First-principles data

Task: estimate the HSE06-D3(BJ)//r2SCAN+rVV10 result for the reaction Ru(dmbd)(CO)2* + H2 → Ru(dmbd)(CO)(H2)* + CO on noncrystalline HfO2 having OH at an areal density of 6.7 per nm², plus the surface species produced by Ru(dmbd)(CO)3 → Ru(dmbd)(CO)2* + CO (1.19 nm² of surface per supercell) (remark: not checked against measurements; a higher saddle may lie on the way; one patch of a glass that a learned potential made; the ligand could probably leave far faster unaided; the precursor's own reaction is doubtful; the saddle covers only part of the step).
Answer: activation energy from the adsorbed state 1.46 eV and TS energy relative to separated reactants 1.36 eV